Relaxed structures from a DFT study of the gas-phase ligand exchange MoHCp(CO)3 + Al(CH3)3 → Mo(CH3)Cp(CO)3 + AlH(CH3)2

They can include metastable forms and fragments. Learned potentials proposed many of the starting structures.

The reactants' complex (1 Al, 11 C, 15 H, 1 Mo and 3 O atoms, singlet), relaxed in ωB97X-D3(BJ):
31
pbc="F F F"
Mo -0.167 -0.616 1.353
C -1.171 1.475 1.592
H -2.125 1.718 1.125
C -0.979 0.896 2.881
H -1.764 0.641 3.592
C 0.432 0.761 3.095
H 0.912 0.383 3.997
C 1.099 1.259 1.938
H 2.176 1.306 1.782
C 0.11 1.701 1.018
H 0.302 2.131 0.038
C 1.435 -1.714 0.891
O 2.373 -2.303 0.607
C -1.768 -1.435 0.485
O -2.694 -1.865 -0.031
C -0.463 -2.157 2.582
O -0.633 -3.034 3.299
H 0.049 -0.837 -0.328
Al 0.194 0.077 -2.013
C 1.98 0.899 -1.858
H 2.657 0.285 -1.238
H 2.444 0.949 -2.86
H 1.997 1.926 -1.454
C 0.101 -1.702 -2.847
H -0.852 -2.218 -2.638
H 0.919 -2.364 -2.514
H 0.185 -1.62 -3.946
C -1.426 1.198 -2.1
H -1.351 2.179 -1.602
H -1.663 1.403 -3.16
H -2.308 0.678 -1.686
